First-principles data

With PBEsol+D3, we obtain for the (10-10) surface of wurtzite AlP (P63mc) (13.4 Å film) (remark: doubtful: it includes the strain energy of another functional's geometry) a surface energy of 1.04 J/m2.

Calculations on the (11-20) surface of InGa4P5 (R3m) (3.9 Å film) with DFT (PBEsol) yield a surface energy of 0.64 J/m2.

When Ti (P63/mmc) is measured, the mean surface energy is 1.7 J/m². Calculations on an alpha-titanium(11-20) slab (film thickness 5.9 Å) with PET-OMAD-S (machine-learned potential) yield a surface energy of 2.01 J/m2.

Calculations on a cubic AuPbY(110) slab (F-43m, #216) (film thickness 7.1 Å) with DFT (PBEsol) yield a surface energy of 1.21 J/m2.

Calculations on a tetragonal Al3CuLa(100) slab (I4mm, #107) (film thickness 8.6 Å) with PBE+D3(BJ) (remark: doubtful: it includes the strain energy of another functional's geometry) yield a surface energy of 1.64 J/m2.

With DFT (PBEsol), we obtain for a rhombohedral AlGaO3(11-20) slab (R3c, #161) (film thickness 9.8 Å) a surface energy of 1.80 J/m2.

With PBE+D3(BJ), we obtain for the (10-10) surface of wurtzite AlAs (P63mc) (7.0 Å film) (remark: doubtful: it includes the strain energy of another functional's geometry) a surface energy of 0.83 J/m2.

With PET-OMat-S (machine-learned potential), we obtain for the (100) surface of La3Ni2B2N3 (I4/mmm) (3.7 Å film) a surface energy of 1.07 J/m2.

Calculations on the (100) surface of Sr2HfTiO6 (I4/m) (11.2 Å film) with DFT (PBEsol) yield a surface energy of 1.17 J/m2.

With PET-OMAD-S (machine-learned potential), we obtain for the (010) surface of Ga3As2Sb (Imm2) (12.6 Å film) a surface energy of 0.65 J/m2.

With DFT (PBE), we obtain for a rhombohedral aluminium carbide(11-20) slab (R-3m, #166) (film thickness 8.4 Å) a surface energy of 1.81 J/m2.

Calculations on the (110) surface of Heusler TiRu2Al (Fm-3m) (8.5 Å film) with MACE-MPA-0 (machine-learned potential) yield a surface energy of 2.47 J/m2.

With PET-OMat-S (machine-learned potential), we obtain for a rhombohedral As4CdGa4S(11-20) slab (R3m, #160) (film thickness 4.0 Å) a surface energy of 0.40 J/m2.

Calculations on an orthorhombic AgS3Ta(110) slab (Cmcm, #63) (film thickness 13.2 Å) with PET-OMat-S (machine-learned potential) yield a surface energy of 0.71 J/m2.

Calculations on the (100) surface of GaAl4Sb5 (Imm2) (4.4 Å film) with PET-OMAD-S+D3(BJ) (machine-learned potential) yield a surface energy of 0.75 J/m2.

Calculations on an orthorhombic CoSiW(100) slab (Pnma, #62) (film thickness 12.0 Å) with DFT (PBEsol) yield a surface energy of 3.56 J/m2.

Calculations on a monoclinic ordered Zr0.5Ti0.5Si2(001) slab (P2/c, #13) (film thickness 4.3 Å) with r2SCAN meta-GGA yield a surface energy of 1.79 J/m2.

When Pd (fcc, Fm-3m) is measured, the mean surface energy is 2.1 J/m². With PET-OMat-S (machine-learned potential), we obtain for the (001) surface of Pd (Fm-3m) (7.8 Å film) a surface energy of 1.48 J/m2.

In the lab, Si3N4 (phase not stated) shows a mean surface energy of 1.8 J/m² (clean powder surface). Calculations on a beta-silicon nitride(0001) slab (film thickness 5.8 Å) with DFT (PBEsol) yield a surface energy of 2.80 J/m2.

With DFT-LDA, we obtain for a trigonal Sb2SiZn(11-20) slab (P3m1, #156) (film thickness 6.5 Å) a surface energy of 0.46 J/m2.

With r2SCAN meta-GGA, we obtain for an orthorhombic GeSiW(010) slab (Cmmm, #65) (film thickness 8.1 Å) (remark: doubtful: it includes the strain energy of another functional's geometry) a surface energy of 1.86 J/m2.

With PET-MAD-S 1.6 (machine-learned potential), we obtain for a trigonal ordered In0.5Al0.5N(11-20) slab (P3m1, #156) (film thickness 5.0 Å) a surface energy of 1.71 J/m2.

With DFT-LDA, we obtain for a B2 CoFe(110) slab (Pm-3m, #221) (film thickness 12.1 Å) (remark: doubtful: it includes the strain energy of another functional's geometry) a surface energy of 2.79 J/m2.

Calculations on the (001) surface of Mg4Ni3 (C2/m) (10.7 Å film) with AM05 (remark: doubtful: it includes the strain energy of another functional's geometry) yield a surface energy of 1.08 J/m2.